compound & symmetry & case & functional & VBM depth below vacuum [eV] \\
\hline
La2 O6 W1(11$\bar{2}$0) surface & R$\bar{3}$, No. 148 & 12.8 Å film & DFT (PBE) & 5.80 \\